Simulation summary

[HSE06 hybrid DFT] ZrMoN₂ (P6̄m2, No. 187): density of states within about 0.2 eV of the Fermi level = 0.304 states/eV per atom
[GAM] ZnRuBa₂N (P4/mmm, No. 123): volume = 26.9 Å³/atom
[DFT (PBEsol)] AgAuGa2Se4 (Ama2): density of states within about 0.4 eV of the Fermi level = 0.203 states/eV per atom, energy relative to the I-4 order = 55.70 meV/atom
[r2SCAN+D3(BJ)] C16H24Cl4CuN2 (C2): largest spin moment on one atom = 0.564 μB
[rMS-RPBEl] BiLiCa (P6₃/mmc, No. 194) (remark: doubtful: the gap is so narrow that the bands may be inverted): mean electron effective mass = 0.37 m_e
[rev-vdW-DF2] Re₂NbS₃Se₃ (P3m1, No. 156): volume = 19.1 Å³/atom
[GLLB-SC] LiCsTeBr₄Cl₂ (C2, No. 5) (remark: doubtful): hole mass (harmonic mean over directions) = 5.614 m_e
[MS-B86bl] Pt₁₀Mn (C2/m, No. 12): density of states within about 0.4 eV of the Fermi level = 1.141 states/eV per atom, spin polarisation near the Fermi level = 11.29 %, largest spin moment on one atom = 3.899 μB